Computed values

[PBE0-D3(BJ)//ωB97X-D3(BJ)] dissociative (e,2e) reaction of gas-phase MgBr(OH) leading to neutral Mg(OH) and the Br⁺ ion (remark: not checked against measurements): thermochemical threshold at 0 K = 15.83 eV
[r2SCAN-D4//ωB97X-D3(BJ)] the gas-phase dissociative ionization e⁻ + InCl2 → InCl + Cl⁺ + 2 e⁻ (remark: not checked against measurements): thermochemical threshold at 0 K = 15.07 eV
[ωB97M-V//ωB97X-D3(BJ)] gas-phase dissociative electron attachment e⁻ + MoO2(acac)2 → MoO2(acac) + acac⁻, acac: acetylacetonato (remark: not checked against measurements): thermochemical threshold at 0 K = 0.34 eV
[PBE0-D3(BJ)//ωB97X-D3(BJ)] the gas-phase dissociative ionization e⁻ + AlMe2(SMe) → AlMe(SMe) + CH3⁺ + 2 e⁻ (remark: not checked against measurements): thermochemical threshold at 0 K = 13.33 eV
[ωB97M-V//ωB97X-D3(BJ)] dissociative electron attachment to gas-phase AlCl2(NH2) yielding AlCl(NH2)⁻ + Cl (remark: not checked against measurements): thermochemical threshold at 0 K = 3.39 eV
[r2SCAN-D4//ωB97X-D3(BJ)] the gas-phase ion-pair formation e⁻ + GeOI → GeO⁺ + I⁻ + e⁻ (remark: not checked against measurements): thermochemical threshold at 0 K = 8.52 eV
[B2GP-PLYP-D3(BJ)//ωB97X-D3(BJ)] gas-phase dissociative electron attachment e⁻ + SnH(OMe) → SnH + OCH3⁻ (remark: not checked against measurements): thermochemical threshold at 0 K = 1.82 eV
[PBE0-D3(BJ)//ωB97X-D3(BJ)] gas-phase dissociative ionization e⁻ + HfCl2(OMe)2 → HfCl2(OMe) + OCH3⁺ (rearranged) + 2 e⁻ (remark: not checked against measurements): thermochemical threshold at 0 K = 12.42 eV